Calculated properties

La2C2Te [C2/m], element: C / r2SCAN, with a core hole / mean E_B(C 1s) with the core hole included: 282.50 eV / range of C 1s core-level binding energies across sites: 0.00 eV